Within ωB97M-V//PBE0-D3(BJ), the gas-phase reaction AuMe3(PF3) → AuMe3 + PF3 (remark: this method missed its lab check) is found to have a reaction Gibbs energy, Δ_rG, at T = 500 K and p = 1 bar of 19 kJ/mol and a reaction Gibbs energy, Δ_rG, at T = 700 K and p = 1 bar of -16 kJ/mol.
Yttrium impurity atoms dissolved in intermetallic ScAl in Pm-3m (element-rich limits at μ_i = μ_i(pure element) or where a vacancy formation energy reaches zero, other compounds neglected) was studied in RPBE on r²SCAN geometries (remark: the same calculation in r2SCAN missed its lab check; this route is in doubt), where its equilibrium activation energy for diffusion by the Sc vacancy mechanism, relative to its most stable site (Sc-rich limit) equals 2.37 eV, its Sc-rich equilibrium activation enthalpy of diffusion via V_Al, with its most stable site as the zero of energy equals 3.09 eV, its Al-rich equilibrium activation enthalpy of diffusion via V_Sc, with its most stable site as the zero of energy equals 1.50 eV and its equilibrium activation energy for diffusion by the Al vacancy mechanism, relative to its most stable site (Al-rich limit) equals 5.68 eV.
Ir/Al(111) (single adatom, 1.5% biaxial compression) was studied in transition-state theory on r²SCAN+rVV10 (remark: not checked against measurements; the prefactor is assumed, and may be tenfold off), where its hopping rate per path in the easiest direction at 25 °C equals 2.6e+09 s⁻¹, its hopping rate per path in the easiest direction at 100 °C equals 1.5e+10 s⁻¹, its hopping rate per path in the easiest direction at 250 °C equals 1.3e+11 s⁻¹ and its hopping rate per path in the easiest direction at 400 °C equals 4.5e+11 s⁻¹.
Within HISS, C_i in 3C-SiC in F-43m (total magnetic moment 1 μB for q = +1 and 2 μB for q = 0) (remark: the spin is unsure; this method missed its lab check) is found to have a (1+/0) charge transition level above the VBM of 1.91 eV and a (1+/0) charge transition level below the CBM of 0.84 eV.
A Ge atom (bonded to 5 O at 1.75 to 2.00 Å; 3.3 Å from the defect's centre; 2.9 Å into the amorphous GeO2 from the interface) at interstitial H (charge -1; 0.1 Å into the amorphous GeO2 from the interface) in a stack of GeO2/Ge(001) interface was studied in HSE06 ΔSCF (remark: atoms' shifts narrowly missed their lab check; one small model of the interface; includes a wider rearrangement of the stack; atoms move off their sites), where its defect-induced shift in the Ge 2p binding energy of the same atom equals -0.53 eV.
Rh(Me-amd)(CO) + GeH4 → RhH(Me-amd)(GeH3)(CO) (oxidative addition, gas phase) (Me-amd: N,N'-dimethylacetamidinate) was studied in PBE0-D3(BJ)//ωB97X-D3(BJ) (remark: the same calculation in ωB97M-V missed its lab check on transition metals' reaction enthalpies), where its heat of reaction ΔH at 298 K equals -157.8 kJ/mol.
Within DD-PBE0 on HSE06 geometries, the C_i–As_C complex in diamond (C) (charge 0, spin 1/2, about Cs symmetry, nucleus: C with 4 C at 1.45 to 1.58 Å, 2.22 Å from the atom with the most spin, mean of 2 alike) (remark: its atoms moved far from the named sites) is found to have an isotropic ¹³C hyperfine coupling constant of 65.9 MHz, a dipolar part of the ¹³C hyperfine interaction, (A∥ − A_iso)/2 of 5.47 MHz and a N↑ − N↓ in the atom's Voronoi cell of 0.041 electrons.
the aqueous cleavage of the Si-O bond of Si(C(CH3)3)(OH)2-OSiH3 (a cluster model of a low-k film or a silane's monolayer) by acid hydrolysis with H3O⁺ (3 extra explicit H2O, [etchant] = 1 M, associative pathway) was studied in ωB97M-V/SMD//B3LYP-D4 (remark: this method missed its lab check; probably too high, as the hydronium must stay beside the bond), where its electronic part (gas phase) of the Gibbs activation barrier at 25 °C equals -9.8 kJ/mol, its solvation contribution to the Gibbs free energy of activation (implicit solvent, 25 °C) equals 37.6 kJ/mol, its vibrational zero-point term in the activation Gibbs energy at T = 25 °C equals 12.9 kJ/mol, its thermal enthalpy contribution to the Gibbs free energy of activation at 25 °C equals -6.4 kJ/mol and its entropic barrier −TΔS‡ at 25 °C equals 68.6 kJ/mol.
The band of the O-H stretch of hydrogen-bonded OH bonded to Si (one mode per cell) at the reacting site before the step Hf-O-H* + SiMe3(NMe2) → Hf-O-SiMe3* + HNMe2 (earlier: HfCl4 binds at O-H and loses Cl as HCl, then H2O replaces the grafted group's Cl with OH, releasing HCl (three times)) on Q³ α-cristobalite SiO2(101) surface (4.9 SiOH nm⁻²) (1.6 nm² surface cell) was studied in r²SCAN+rVV10 (remark: such values missed their lab check in r2SCAN+rVV10), where its ν̃_harm equals 3333 1/cm and its ν̃_harm with H replaced by ²H equals 2433 1/cm.
A Co atom (in C11H10Co2O5; bonded to 5 C and Co) of the adsorbed product of the step CCTBA → CO* + C11H10Co2O5* (CCTBA dissociates at its Co-C bond) on clean TiN(100) surface (coverage 0.86 × 10¹⁴ cm⁻²) was studied in RPBE ΔSCF on r²SCAN+rVV10 geometries (remark: its lab check passed, but had no case like this; its calibration, in a metal, may not carry over; the product may have lower forms; a charge-transfer final state, so the main line may lie higher; less sure for a transition metal in a compound), where its E_B(Co 2p3/2) (E_F = 0, calibrated to one experimental line) equals 780.15 eV.
Within HSE06 on r²SCAN geometries, an O atom (bonded to 4 In; 3.75 Å from the defect) at interstitial H (charge -1; as H on metal; nearest metals In at 1.9 Å, In at 2.0 Å, In at 2.9 Å, In at 3.3 Å and In at 3.4 Å) in amorphous In2O3 (remark: such values missed their lab check; a learned potential made the glass; the structure isn't a minimum in HSE06; usually not the lowest form at this charge) is found to have a C_Q(¹⁷O) of 2.08 MHz.
One impact of a neutral 25 eV Xe atom on unsupported ML h-BN (incident along the normal, on a line that passes 0.71 Å from B at the top and 0.73 Å from N at the top, slab at 0 K, at the moment of the greatest force on the projectile) was studied in DFT-r2SCAN (remark: not checked against measurements; one trajectory, not a mean), where its potential energy relative to the slab at rest and the projectile at infinity equals 8.06 eV.
Within ωB97M-V without VV10//ωB97X-D3(BJ), gaseous NbF5(thf) (name: pentafluoro(tetrahydrofuran)niobium) is found to have a magnitude of the dipole moment of 6.19 D.
Within HSE06 on r²SCAN geometries, an O atom (bonded to 1 In, 1 Ga and 1 Zn at 1.82 to 2.16 Å) in a-InGaZnO (In:Ga:Zn = 3:2:1) (pristine structure from quench run 4) (remark: such values missed their lab check; a learned potential made the glass) is found to have a C_Q(¹⁷O) of 4.95 MHz.
the gas-phase abstraction Ru(C2H5)Cp(CO)2 + Br → Ru(CH3CH)Cp(CO)2 + HBr was studied in collision-limit rate theory on ωB97M-V//ωB97X-D3(BJ) (remark: not checked against measurements; no saddle was found, and the real rate may be far lower), where its base-10 logarithm of an upper bound on the probability of reaction per collision (100 °C, high-pressure limit) equals -4.5, its base-10 logarithm of an upper bound on the probability of reaction per collision (200 °C, high-pressure limit) equals -3.1, its base-10 logarithm of an upper bound on the probability of reaction per collision (300 °C, high-pressure limit) equals -2.2 and its base-10 logarithm of an upper bound on the probability of reaction per collision (400 °C, high-pressure limit) equals -1.6.
An O atom (bonded to 1 In and 3 Zn; 2.70 Å from the defect) at an O vacancy holding one H (charge -1; as H on metal; the missing O was bonded to 3 In and 1 Zn; nearest metals In at 2.1 Å, Zn at 2.3 Å, In at 2.4 Å, In at 2.4 Å and In at 3.1 Å) in a-InGaZnO (In:Ga:Zn = 1:3:6) was studied in LAK on r²SCAN geometries (remark: such values missed their lab check; a learned potential made the glass; it may ionize in a larger cell; metals trap two of the electrons, and in HSE06 such forms are almost never as stable as charge +1), where its C_Q(¹⁷O) equals -2.34 MHz.
Within DFT-PBEsol, the band of the Si-H stretch of SiH bonded to three Si (2 modes per cell) beside the reacting site before the step SiH2Cl2(g) → SiHCl2* + H* (at two neighbouring top atoms (bare Si and bare Si)) on Si(111) surface with all other sites capped by H (1.2 nm² surface cell) is found to have an average length of the stretching bonds of 1.508 Å.
Ga on Zn's site next to Li on Zn's site in InGaZnO4 in P2/m (Ga and Zn ordered in rows, charge +1, spin 1/2, about C1 symmetry, nucleus: Li with 4 O at 1.92 to 2.03 Å, part of the defect, 2.01 Å from the atom with the most spin) was studied in DFT-HSE06, where its ⁷Li isotropic hyperfine coupling constant equals -3.15 MHz, its lithium-7 axial hyperfine parameter (A∥ − a_iso)/2 equals 2.62 MHz, its ⁷Li quadrupolar coupling constant C_Q equals -0.14 MHz, its N↑ − N↓ in the atom's Voronoi cell equals -0.004 electrons and its p-projected spin magnetization within the atom's PAW sphere equals -0.001 electrons.
Within HISS, W_Al in corundum (Al2O3) (total magnetic moment 1 μB for q = +2 and 2 μB for q = +1) (remark: the carrier changes its orbital on the way; a lower state was found; such barriers missed their lab check, and real ones can be far lower) is found to have a Marcus-theory energy barrier to hole capture, initial charge +1 of 1.09 eV.
Within optB88-vdW on rev-vdW-DF2 geometries, an ordered monolayer of the phosphonic acid C11H26NO3P (R-PO(OH)2 → RPO3H* + ½ H2, R = 11-aminoundecyl) on clean Rh(111) single-crystal surface (4.6 molecules/nm², 2 per cell) (remark: not checked against measurements; noisy by about 0.05 eV) is found to have a WF of the uncoated surface of 5.47 eV.
Within DFT-r2SCAN, Be_Sn in rutile SnO2 in P4_2/mnm (relaxed off-site Be configuration, -2 charge state) is found to have a distance r(Be–O) to the nearest O (counting atoms neighbouring Be or its initial position) of 1.61 Å, a Be–O stretching force constant for the nearest O among the neighbors of Be and of its initial site of 6.7 eV/Å², a Be–O distance for the 2nd to 3rd nearest O atoms among the neighbors of Be and of its initial site of 1.65 Å, a Be–O bond-stretching force constant k (2nd–3rd closest O among the neighbours of Be and of its original site) of 4.8 eV/Å², a distance r(Be–O) to the 4th–5th closest O (counting the neighbours of Be and those of its starting position) of 2.59 Å and a radial force constant for the 4th to 5th shortest Be–O contacts (counting O atoms neighbouring Be or its unrelaxed site) of -1.8 eV/Å².
Within r²SCAN+rVV10//rev-vdW-DF2, the reaction SiH3N(CH3)2* → N(CH3)2* + SiH3* on Si-terminated IrSi(011) (axes b < a < c) precovered with 5.1 F per nm² (supercell area of 1.57 nm²) (remark: the same calculation in rev-vdW-DF2 missed its lab check on clean surfaces' barriers; the surface itself rearranges; only an estimate, as no saddle converged; the clean surface's value is doubtful) is found to have a difference in gas-referenced transition-state energy between the covered and clean surfaces (covered − clean) of 1.12 eV.
Within DD-r²SCAN, the Va_B–Si_B complex in c-BAs (most favourable atomic arrangement for each defect charge) (remark: the spin is unsure; not checked against measurements) is found to have a relaxation volume of the defect with charge 0 of 11.5 Å³, a minimum dE_f/dε over defect orientations for biaxial tensile strain in the (001) plane, charge state 0 of -202 meV/%, a (dE_f/dε_∥)_max over orientations, (001) biaxial strain, tension positive, q = 0 of -77 meV/%, a strain derivative of the defect formation energy for uniaxial stress along [110] (tensile strain positive), charge state 0, minimum over defect orientations of -114 meV/% and a rate of change of the formation energy with uniaxial-stress tensile strain along [110], q = 0, highest value over orientations of -36 meV/%.
Within rev-vdW-DF2, the reaction Ni(iPr-dad)2* → Ni(CH3CH(CH2)NCHCHNCH(CH3)CH3)(iPr-dad)* + H* on Al-terminated NiAl(100) (iPr-dad: 1,4-diisopropyl-1,4-diazabutadiene) (remark: this method missed its lab check) is found to have an energy barrier for the surface reaction from the adsorbed initial state of 1.15 eV and an apparent activation energy relative to the gas-phase reactant of -1.49 eV.
The etch step (*Ge)(*GeH)GeBr2 + HBr(g) → (*Ge)GeBr3 + *GeH2 (HBr breaking the Ge-Ge chain bond; once the site has reacted with 1 HBr) on Ge(110) with a monolayer of H (one on each outermost Ge atom) (cell area 1.36 nm²) was studied in HSE06-D3(BJ)//r²SCAN+rVV10 (remark: its k-points omit Γ, so the gap may be too wide; other bonds change too), where its calculated band gap of the thin slab at the transition state, including surface states equals 0.96 eV.
adsorbed SiHCl3 on the Si-terminated tetragonal-phase MoSi2(112) slab with a preadsorbed C6H6 coverage of 1.8 nm⁻² (supercell area of 1.65 nm²) was studied in rev-vdW-DF2 (remark: this method missed its lab check on clean surfaces; the clean surface's cell may differ in width), where its ΔE_ads relative to the clean surface (positive = weaker adsorption) equals -0.21 eV.
The reaction In(CH3)3(g) → In(CH3)2* + CH3* (dissociative adsorption; In(CH3)2 goes to the N atom and CH3 to the Al atom) at two top atoms that face each other across a trough (bare Al and bare N) on clean AlN(10-10) (1.23 nm² cell) was studied in HSE06-D3(BJ)//r²SCAN+rVV10 (remark: not checked against measurements), where its adsorption energy before reaction (negative if bound) equals -2.53 eV and its reaction energy with the separated reactants as the zero of energy, to the product equals -2.73 eV.
the product complex of the gas-phase reaction Hf(CH3O)(MeCp)2(CH3) + HOSiH2OSiH2OH → Hf(OSiH2OSiH2OH)(CH3O)(MeCp)(CH3) + MeCpH (singlet; path: direct proton transfer from the second OH; second reactant: a molecular model of a pair of neighbouring silanols; surface modeled: silica; MeCpH: 1-methylcyclopentadiene) was studied in ωB97M-V//ωB97X-D3(BJ) (remark: not checked against measurements), where its ΔH_298 with respect to the isolated reactants equals -78.8 kJ/mol.
the aqueous-phase reaction between SiF3(SiH2PH2) and H2O2 forming SiF3(OSiH2PH2) and H2O (1 M in pure H2O, no dissociation, no explicit solvent waters) was studied in LC-ωPBE-D3(BJ)/SMD//B3LYP-D4 (remark: checked against only a few measurements), where its ΔG_rxn at 25 °C equals -526.0 kJ/mol.
Within transition-state theory with Eckart tunneling on PBE0-D3(BJ)//ωB97X-D3(BJ), the gas-phase ligand exchange Cu(dmap)2 + BCl3 → Cu(dmap)Cl + BCl2OCH(CH2N(CH3)2)(CH3) (dmap: 1-dimethylamino-2-propoxide) (remark: not checked against measurements; in ωB97M-V at 300 °C it's limited by collisions, so only an upper bound; overstated, as the saddle lies below the reactants) is found to have a log10 k at 100 °C (high-pressure limit, k in cm³ molecule⁻¹ s⁻¹) of -9.6, a log10 k at 200 °C (high-pressure limit, k in cm³ molecule⁻¹ s⁻¹) of -9.6, a log10 k at 300 °C (high-pressure limit, k in cm³ molecule⁻¹ s⁻¹) of -9.5 and a log10 k at 400 °C (high-pressure limit, k in cm³ molecule⁻¹ s⁻¹) of -9.5.
Within RPBE//rev-vdW-DF2, CH3CH2OH* dissociation to CH3CHOH* and H* on the Mo(110) surface with 2.3 preadsorbed EtCp ligands per nm² (supercell area of 1.75 nm²) (remark: it binds differently on the clean surface; the clean surface's cell may differ in width) is found to have a difference in gas-referenced transition-state energy between the covered and clean surfaces (covered − clean) of 1.31 eV.
Within ωB97M-V//ωB97X-D3(BJ), the gas-phase ligand exchange Al(CH3)2Cl + SiCl(CH3)3 → Al(CH3)Cl2 + Si(CH3)4 (remark: not checked against measurements) is found to have a heat of reaction ΔH at 298 K of -41.8 kJ/mol, a ΔG_rxn (100 °C, 1 bar) of -34.5 kJ/mol, a ΔG_rxn (200 °C, 1 bar) of -32.9 kJ/mol, a ΔG_rxn (300 °C, 1 bar) of -31.3 kJ/mol and a ΔG_rxn (400 °C, 1 bar) of -29.7 kJ/mol.